crystal; space group; theory; net magnetic moment [μB per atom]
V5Te8; No. 164; r²SCAN+rVV10; 0.71
Fe3Ir; No. 10; DFT-r2SCAN; 2.38